Crystal	Symmetry	Theory	Remark	Net magnetic moment [μB per atom]
Mn15CrO24	R-3	r2SCAN+U	-	1.57
NiFe2VO6	Pc	DFT (r2SCAN)	-	0.00
LiRhTe2	P-3m1	r2SCAN+rVV10	-	0.00
CsRb2InF6	Pc	DFT (r2SCAN)	-	0.00
Cs2HfHgPo4	I-42m	r2SCAN+rVV10	-	0.00
Cu2ZnSnSeS3	P1	hybrid DFT (HSE06)	-	0.00
tellurium chloride pentafluoride	Cc	r2SCAN+D4	-	0.00
Bi2MnO3F3	P2_1	r2SCAN+rVV10	the magnetic order is undecided	0.44
double perovskite Ca2MnWO6	-	DFT (r2SCAN)	-	0.00
Na2Cu4Te3	P-3m1	DFT (r2SCAN)	-	0.00
potassium gallium hydride	Cmcm	DFT (r2SCAN)	-	0.00
ScCoIn2	Cmcm	DFT (r2SCAN)	-	0.00